Computed values

rhombohedral AlF$_3$, Mn in an interstitial position by HSE06 → d$_{min}$(Mn–F), q = +2 2.07 angstrom, d$_{min}$(Mn–F), q = +1 2.12 angstrom